Computed values

MACE-MPA-0 (machine-learned potential) gives monoclinic Ag2ZnSiS4 (Pc) (+1.5% uniaxial strain along [001]) an energy relative to the unstrained cell of 0.709 meV/atom and a uniaxial stress, positive in tension of 0.719 GPa.

DFT-PBEsol predicts that orthorhombic intermetallic SrMg2Hg6 (Immm) (+3.6% biaxial strain in the (001) plane) (remark: doubtful) has an energy relative to the unstrained cell of 8.503 meV/atom.

DFT-PBEsol predicts that β-Mg2V2O7 (+3% biaxial strain in the (001) plane) has an energy relative to the unstrained cell of 9.295 meV/atom and a mean in-plane stress, positive in tension of 3.637 GPa.

DFT (r2SCAN) gives trigonal indium titanium fluoride In2TiF6 (P-3m1) (+1.6% uniaxial strain along [1-100]) an energy relative to the unstrained cell of -0.160 meV/atom and a uniaxial stress, positive in tension of -0.180 GPa.

PET-MAD-S 1.6 (machine-learned potential) predicts that orthorhombic intermetallic Au3In (Pmmn) (+0.75% shear strain between [010] and [100]) has an energy relative to the unstrained cell of 0.088 meV/atom and a shear stress of 0.180 GPa.

DFT (r2SCAN) gives alpha-Ga2O3 (R-3c) (+2.4% biaxial strain in the (10-10) plane, other dimensions held) an energy relative to the unstrained cell of 16.96 meV/atom and a mean in-plane stress, positive in tension of 11.31 GPa.

PET-MAD-S 1.6 (machine-learned potential) gives orthorhombic ScInSi2O7 (Imma) (-1% biaxial strain in the (001) plane) an energy relative to the unstrained cell of 3.249 meV/atom and a mean in-plane stress, positive in tension of -5.672 GPa.

r2SCAN+D3(BJ) predicts that beta-acetonitrile (C2H3N) (Cmc21) (+4.5% uniaxial strain along [010], other dimensions held) has an energy relative to the unstrained cell of 1.162 meV/atom and a uniaxial stress, positive in tension of 0.785 GPa.

WC gives antiperovskite Ca3SnO (Pm-3m) (+0.75% uniaxial strain along [111]) an energy relative to the unstrained cell of 0.487 meV/atom and a uniaxial stress, positive in tension of 0.952 GPa.

DFT (r2SCAN) predicts that trigonal zirconium vanadium nitride ZrVN2 (P3m1) (+2% biaxial strain in the (0001) plane) (remark: doubtful) has an energy relative to the unstrained cell of 11.07 meV/atom.

DFT-PBEsol gives Pb8S5SeTe2 (P2/m) (+4.5% uniaxial strain along [001], other dimensions held) an energy relative to the unstrained cell of 12.91 meV/atom and a uniaxial stress, positive in tension of 3.380 GPa.

PET-OMAD-S (machine-learned potential) gives monoclinic Ga6AlN2As5 (Cm) (-1.2% uniaxial strain along [010]) an energy relative to the unstrained cell of 0.936 meV/atom and a uniaxial stress, positive in tension of -1.381 GPa.

MACE-MPA-0 (machine-learned potential) predicts that A15 Mo3Al (+2% uniaxial strain along [111]) has an energy relative to the unstrained cell of 4.078 meV/atom and a uniaxial stress, positive in tension of 4.236 GPa.

PET-OMat-S (machine-learned potential) predicts that orthorhombic intermetallic Ni5Cu2Au2 (Immm) (-1% biaxial strain in the (001) plane) has an energy relative to the unstrained cell of 2.056 meV/atom and a mean in-plane stress, positive in tension of -2.615 GPa.

DFT (r2SCAN) gives PtCu5Al4 (P3m1) (-3.6% biaxial strain in the (0001) plane) an energy relative to the unstrained cell of 34.52 meV/atom and a mean in-plane stress, positive in tension of -12.39 GPa.

PET-OMAD-S+D3(BJ) (machine-learned potential) gives HfZrPt2AlBi (I-4) (+2% uniaxial strain along [001]) an energy relative to the unstrained cell of 3.805 meV/atom and a uniaxial stress, positive in tension of 2.991 GPa.

PET-OMat-S (machine-learned potential) gives Mg4AuCu2Al (C2/m) (+2.25% shear strain between [100] and [010]) (remark: doubtful) an energy relative to the unstrained cell of 0.827 meV/atom and a shear stress of 0.686 GPa.

PET-OMAD-S (machine-learned potential) predicts that Nb3TaVN5 (Cm) (+2% biaxial strain in the (001) plane, other dimensions held) has an energy relative to the unstrained cell of 17.48 meV/atom and a mean in-plane stress, positive in tension of 13.12 GPa.

SevenNet-0 (machine-learned potential) predicts that rhombohedral intermetallic W6Cu7 (R-3m) (+3% uniaxial strain along [1-100]) has an energy relative to the unstrained cell of 4.788 meV/atom and a uniaxial stress, positive in tension of 4.857 GPa.

PET-OMAD-S+D3(BJ) (machine-learned potential) gives wurtzite ZnTe (+1% uniaxial strain along [11-20]) an energy relative to the unstrained cell of 0.493 meV/atom and a uniaxial stress, positive in tension of 0.600 GPa.

SevenNet-0 (machine-learned potential) predicts that orthorhombic intermetallic Pd6AuCu2Sn3 (Pmmm) (-2.25% biaxial strain in the (010) plane, other dimensions held) has an energy relative to the unstrained cell of 16.13 meV/atom and a mean in-plane stress, positive in tension of -7.509 GPa.

EAM (force field) gives monoclinic intermetallic Fe2Pd2Ni3 (C2/m) (-0.8% biaxial strain in the (001) plane) an energy relative to the unstrained cell of 0.824 meV/atom and a mean in-plane stress, positive in tension of -1.382 GPa.

PET-OMat-S (machine-learned potential) gives monoclinic Sc3Ag3Te2Se4 (C2/m) (+1.12% shear strain between [001] and [010]) an energy relative to the unstrained cell of 0.090 meV/atom and a shear stress of 0.106 GPa.

mBEEF predicts that cubic titanium indium nitride Ti3InN (Pm-3m) (+1.2% biaxial strain in the (111) plane) has an energy relative to the unstrained cell of 0.860 meV/atom and a mean in-plane stress, positive in tension of 0.799 GPa.

MACE-MPA-0+D3(BJ) (machine-learned potential) gives hexagonal lanthanum yttrium oxide LaYO3 (P-6m2) (+1.6% biaxial strain in the (0001) plane, other dimensions held) an energy relative to the unstrained cell of 7.493 meV/atom and a mean in-plane stress, positive in tension of 3.529 GPa.

PET-OMAD-S (machine-learned potential) gives rhombohedral sodium silver arsenide Na3Ag3As2 (R-3m) (+3.6% uniaxial strain along [1-100]) an energy relative to the unstrained cell of 2.873 meV/atom and a uniaxial stress, positive in tension of 1.103 GPa.

EAM (force field) gives tetragonal intermetallic TiW2Al5 (P4/mmm) (+1% uniaxial strain along [110]) an energy relative to the unstrained cell of 0.545 meV/atom and a uniaxial stress, positive in tension of 0.970 GPa.

DFT-PBEsol gives tetragonal manganese iron magnesium nitride MnFe2MgN (P4/mmm) (+2% biaxial strain in the (001) plane) an energy relative to the unstrained cell of 9.661 meV/atom and a mean in-plane stress, positive in tension of 6.723 GPa.

DFT-PBEsol predicts that SC16 GaAs (Pa-3) (+2% uniaxial strain along [110], other dimensions held) has an energy relative to the unstrained cell of 3.145 meV/atom and a uniaxial stress, positive in tension of 2.404 GPa.

DFT (r2SCAN) gives tetragonal ordered Ge0.9Sn0.1 (I-4) (-1.6% biaxial strain in the (001) plane) an energy relative to the unstrained cell of 5.410 meV/atom and a mean in-plane stress, positive in tension of -2.182 GPa.

MACE-MPA-0 (machine-learned potential) predicts that monoclinic CaSeO3 (P21/c) (+1.5% biaxial strain in the (010) plane, other dimensions held) has an energy relative to the unstrained cell of 2.216 meV/atom and a mean in-plane stress, positive in tension of 1.500 GPa.

PET-OMAD-S (machine-learned potential) gives trigonal TiVCSi (P-3m1) (-1.6% uniaxial strain along [0001]) an energy relative to the unstrained cell of 2.606 meV/atom and a uniaxial stress, positive in tension of -4.347 GPa.